Calculated properties

Calculations on the MoO2Cl2* + Si* -> MoO2Cl* + SiCl* step on the Si-terminated Mo3Si(110) slab with rev-vdW-DF2 (remark: this method missed its lab check; the barrier may be too low, as DFT didn't follow the whole path) yield an activation barrier from the separately adsorbed reactants of 0.83 eV.

With rev-vdW-DF2, we obtain for the reaction MoOCl4* + Si* → MoOCl3* + SiCl* on Mo/Si-terminated tetragonal MoSi2(110) (remark: this method missed its lab check; the barrier may be too low, as DFT didn't follow the whole path) an activation barrier from the separately adsorbed reactants of 0.86 eV.

With rev-vdW-DF2, we obtain for the reaction CHCHCHCHCH* + O* → CHCHCHCHC* + OH* on Ru(0001) (remark: this method missed its lab check) an activation barrier from the separately adsorbed reactants of 1.39 eV.

With r2SCAN+rVV10//rev-vdW-DF2, we obtain for the reaction CH3OH* + Cl* → CH3O* + HCl* on Rh(111) (remark: the same calculation in rev-vdW-DF2 missed its lab check; only an estimate, as no saddle converged; the slab's lower magnetic state isn't used) an activation barrier from the separately adsorbed reactants of 1.64 eV.